Calculated properties

Calculations on TiCr2 (Fd-3m) with r²SCAN (remark: doubtful: the k-mesh, or the interpolation on it, may be too coarse) yield a density of states within about 0.2 eV of the Fermi energy of 0.500 states/eV per atom.